1. ML WSe2, one impact of a neutral 25 eV Ar atom, perpendicular impact, aimed 1.12 Å laterally from a surface Se at the very top and 1.16 Å from a W atom 1.7 Å beneath the top, 0 K slab: PBEsol molecular dynamics (remark: not checked against measurements; one trajectory, not a mean) kinetic energy of the reflected Ar 5.75 eV, share of its energy that the reflected Ar keeps 23.0 %
2. F-bearing amorphous Al2O3, rearranged, one impact of a neutral 15 eV Ar atom, 0° incidence (along the normal), aimed 0.1 Å from the top Al atom, passing an F 1.3 Å above the top at 0.84 Å and an Al at the top at 0.10 Å, slab temperature 0 K: r2SCAN molecular dynamics (remark: not checked against measurements; one trajectory, not a mean; a learned potential made the glass) kinetic energy of the reflected Ar 0.84 eV, share of its energy that the reflected Ar keeps 5.6 %, exit angle of the reflected Ar (from the normal) 40 degrees, scattering angle of the reflected Ar (from its incident direction) 140 degrees